Calculated properties

Within r2SCAN+rVV10//rev-vdW-DF2, the reaction CoCp(CO)2* → Co(cyclo[CCHCHCHCH])(CO)2* + H* on Si-terminated CoSi2(111) precovered with 6.1 Co per nm² (1.49 nm² cell) (remark: the same calculation in rev-vdW-DF2 missed its lab check on clean surfaces' barriers; may include the slab's own magnetism) is found to have a transition-state energy relative to the gas-phase reactant of -2.56 eV and an ETS(covered) − ETS(clean), both relative to the gas phase of -1.58 eV.
Within HSE06, Y replacing Ge (Y_{Ge}) in hexagonal germania (charge +1, spin 1, about C1 symmetry, nucleus: Ge with 4 O at 1.72 to 1.81 Å, 4.04 Å from the atom with the most spin) (remark: a lower, rearranged state exists; the ground state is unsure; the isotropic part lacks core polarization) is found to have a ⁷³Ge Fermi contact hyperfine interaction of 9.26 MHz and a b(⁷³Ge) (hyperfine tensor with A∥ = a + 2b) of 0.22 MHz.
Within r2SCAN, Ir replacing Ti (Ir_{Ti}) in ordered PbZr0.5Ti0.5O3 in R3m, #160 is found to have a Bader charge of the Ir atom in charge state +5 of 2.45 e, a Bader charge of the Ir atom in charge state +3 of 2.40 e, a Bader charge of the Ir atom in charge state +2 of 2.31 e, a Bader charge of the Ir atom in charge state +1 of 2.10 e, a Bader charge of the Ir atom in charge state 0 of 1.84 e and a Bader charge of the Ir atom in charge state -1 of 1.52 e.
Within a mean-field microkinetic model on RPBE//rev-vdW-DF2 (worse than guessing on published processes), the (MeCp)Ir(CHD)/CH3OH thermal ALD process for Ir on Ir(100) (doses: 10 Pa for 2 s then 100 Pa for 10 s, with 5 s purges, chd: 1,3-cyclohexadiene) (remark: this model missed its lab check; the precursor already loosens a ligand as it lands; the model has no sink for the precursor's carbon, so any that stays limits growth; no growth of Ir; that may be false, as this functional puts deposition too far uphill) is found to have a net per-cycle Ir growth at 100 °C of 0.00 atoms/nm².
Within rev-vdW-DF2, the dissociation of SiHI3* into SiHI2* and I* on the Si-terminated HfSi(210) surface (lattice parameters b < c < a) (remark: not checked against measurements; an adsorbate has partly split) is found to have a reaction energy with each species adsorbed separately of -0.89 eV.
The reaction H2(g) + Cl* → H* + HCl(g) (exchange with a surface group; the molecule's H atom bonds to the surface group's Cl atom, and the rest of the molecule stays on the surface) at a surface Al atom on otherwise unpassivated AlAs(110) surface (a neighbouring As bears H, 1.36 nm² cell) was studied in ωB97M-V//r2SCAN+rVV10 (remark: not checked against measurements), where its ΔE_ads before reaction (negative if bound) equals -0.19 eV and its energy of reaction between isolated reactants and isolated products equals 1.55 eV.
Within PBEsol, the band of the skeletal bend at C bonded to O and Ru (mixed with the skeletal bend at Ru bonded to seven C and O; the 3rd highest in wavenumber of 3 such; one mode per cell) at the reacting site before the step O-Ru(C5H5)(CO)2* + H2O → O-Ru(OH)(CO)2* + CpH (earlier: RuCpEt(CO)2 binds at O-H and loses Et as C2H6) on Q³ α-cristobalite SiO2(101) surface (4.9 SiOH nm⁻²) (1.6 nm² cell) (remark: such values missed their lab check in r2SCAN+rVV10) is found to have a harm. freq. of 447 cm⁻¹.
An O atom (bonded to 3 In; 3.29 Å from the defect) at an O vacancy (charge 0; the missing O was bonded to 4 In; nearest metals In at 1.8 Å, In at 1.9 Å, In at 2.3 Å, In at 2.8 Å and Zn at 3.8 Å) in amorphous mixed oxide of indium, gallium and zinc in the atomic proportions 3:1:1 was studied in HSE06 on r2SCAN geometries (remark: such values missed their lab check; a learned potential made the glass; the structure isn't a minimum in HSE06; includes a lasting rearrangement of the glass), where its C_Q(¹⁷O) equals 3.93 MHz.
antipolar orthorhombic (Pbca) Hf0.5Zr0.5O2 doped with 12.5 cat.% La, charge-compensated by oxygen vacancies on 3.12% of the O sites (clamped to the polar phase's (111) plane at +2% biaxial strain, in its own lowest orientation, one quasi-random Hf14Zr14La4O62 cell) was studied in r2SCAN+rVV10, where its average AIM (Bader) charge of La equals 2.16 e, its average AIM (Bader) charge of Hf equals 2.72 e, its average AIM (Bader) charge of Zr equals 2.67 e and its average AIM (Bader) charge of O equals -1.36 e.
An O atom (bonded to 2 In and 2 Zn at 1.98 to 2.24 Å) in amorphous indium zinc oxide with an atomic In:Zn ratio of 1:2 (defect-free, quenched sample 6) was studied in HSE06 on r2SCAN geometries (remark: such values missed their lab check; a learned potential made the glass), where its C_Q(¹⁷O) equals 2.45 MHz.
Within PBE0-D3(BJ)/SMD//B3LYP-D4 with 12 explicit outer waters, the aqueous equilibrium [Ba(NH3)(H2O)8]²⁺ ⇌ [Ba(NH3)(OH)(H2O)5]⁺ + 2 H2O + H⁺ (remark: the same calculation in ωB97M-V/SMD missed its lab check; the method's mean absolute error on like measurements is 2.2 log units) is found to have an ionisation constant pKa at 25 °C of 12.6.
Within r2SCAN+rVV10, Cl/O/W(110) (7.1 Cl nm⁻² adsorbed after ½ ML O in threefold hollows with 2×1 order) (1.13 nm² cell) (remark: a rebuilt layer, which a real surface needn't reach) is found to have a mean atoms-in-molecules (AIM) charge by Bader partitioning for added Cl with W coordination number 3 of -0.51 e and a mean bonded Cl-W interatomic distance, added Cl attached to 3 W of 2.572 Å.